- Mo-Ru compound Mo3Ru in No. 223: r²SCAN cell volume per atom 15 Å³/atom
- TlBrO4 in Pnma: r²SCAN cell volume per atom 18 Å³/atom
- Au2CuSi (gold copper silicide) in No. 44: r²SCAN cell volume per atom 17 Å³/atom
- FrCoO2 (francium cobalt oxide) in No. 63: r²SCAN+U cell volume per atom 23 Å³/atom